Calculated properties

SrPuNbO6 in P-31c; r2SCAN shifted to the HSE06 gap; refractive index for 589 nm light polarised normal to the c axis: 2.16; refractive index along the c axis at 589 nm: 1.91
Rb3In(OH)6 in R-3c; r2SCAN; theoretical min. direct gap: 3.98 eV
Rh2PtSb in P4/mmm; r2SCAN; mean Bader effective charge Q_B of Rh: -0.17 e; mean Bader effective charge Q_B of Pt: -0.54 e; mean Bader effective charge Q_B of Sb: 0.87 e
GeTe in Pnma; r2SCAN+rVV10 shifted to the HSE06 gap; long-wavelength limit of the optical refractive index n_∞: 4.18; high-frequency dielectric constant: 17.5; 589 nm refractive index: 5.36; Δn(λ → ∞): 0.744; double refraction for 589 nm light: 2.121; direct optical absorption onset E_onset at 1 μm⁻¹: 1.18 eV; vs experiment: GeTe (R3m): electronic permittivity 35 (2e+20 carriers per cm³, p-type); GeTe (distorted rock-salt, R3m): refractive index 6 (electronic part, low-frequency (long-wavelength) limit)
Ag4Au5Zn in P4/mmm; r2SCAN; ΔH_f: -0.11 eV atom⁻¹
CoP4O11 in P21/c; r2SCAN+U; zz component of the Co electric-field-gradient tensor in its principal axis system: 9.36 ×10²¹ V/m²; (V_xx − V_yy)/V_zz at the Co site: 0.28; magnitude of e²qQ/h at the Co site: 95.1 MHz; highest NQR transition frequency for Co: 20.2 MHz
Ca3(BO3)2 in R-3c; GW (G0W0 from r2SCAN); theoretical bandgap energy: 7.94 eV
SnF2 in P42/mnm; r2SCAN shifted to the HSE06 gap; direct optical absorption onset E_onset at 1 μm⁻¹: 3.75 eV; theoretical energy difference ΔE (absorption onset minus band gap): 0.24 eV; direct optical absorption onset E_onset at 10 μm⁻¹: 4.16 eV; optical absorption coefficient for vertical transitions at a wavelength of 589 nm: 0.00 per μm; ideal solar conversion efficiency of a 0.5 micron thick PV cell without phonon-assisted absorption: 0.3 %